At the DFT-LDA level, a sheet of Ge5SiAsP5 (remark: doubtful) shows an electron affinity of 4.42 eV.
At the DFT (PBEsol) level, the (10-10) facet of Mg2Pb [P-3m1, No. 164] (film thickness 5.9 Å) shows a surface energy of 0.58 J/m2.
According to DFT (PBE), the (110) facet of rock salt InSe [Fm-3m, No. 225] (film thickness 6.3 Å) has a mean distance to the nearest neighbour of 2.868 Å, a distance between the film's outermost nuclei of 4.067 Å and a shortest distance between two atoms of 2.820 Å.
At the rev-vdW-DF2 level, a freestanding sheet of PbGeCTe [P3m1, No. 156] (layer count 1) shows a computed band gap of 0.00 eV.
According to PET-OMat-S (machine-learned potential), Sn3CSi12 [P3m1, No. 156] has an elastic Debye temperature of 428.8 K.
At the PET-OMAD-S (machine-learned potential) level, In6As2PSb3 [P31m, No. 157] shows a volume of 30.8 Å³/atom.
At the HSE06@PBE level, the (0001) facet of low quartz (SiO2) (film thickness 9.2 Å) shows an electron affinity of 4.27 eV. Experimentally, SiO2 (amorphous) has an electron affinity of 0.9 eV (300 K, approximate).
According to SevenNet-0 (machine-learned potential), In2AlGaN4 [Pm] has a volume of 13.5 Å³/atom.
According to RPBE, a (111)-oriented film of Co (around 8 angstroms thick, outermost cobalt swapped out for iron) has a computed band gap of 0.00 eV.
According to PET-OMAD-S (machine-learned potential), the (010) facet of Ga4AlAs4Sb [Cm, No. 8] (film thickness 4.1 Å) has a surface energy of 0.54 J/m2.
At the PET-MAD-S 1.6 (machine-learned potential) level, Ta2WCN2 [Amm2, No. 38] (remark: without LO-TO splitting) shows a highest zone-center phonon frequency of 617 cm-1.
At the PBE+D3(BJ) level, a freestanding sheet of Ga3Se2S [Cm, No. 8] (layer count 1) (remark: doubtful) shows an electron affinity of 3.91 eV.
At the r2SCAN meta-GGA level, K2NaSbS4 [I-42m, No. 121] shows a static dielectric constant of 7.9.
According to r²SCAN+rVV10, a neutral Mo-on-Ta antisite in TaMoN2 [P-6m2, No. 187] (simulation box of 36 atoms) has a density of states within about 0.4 eV of the Fermi level of 0.430 states/eV per atom.
At the r²SCAN+D4 level, a sheet of gamma-GaSe [R3m] (2 layers) shows a cleavage energy of 0.24 J/m2.
According to r2SCAN meta-GGA, the (11-20) surface of Al2CO [P-6m2] (8.6 Å film) has an ionization energy of 5.26 eV.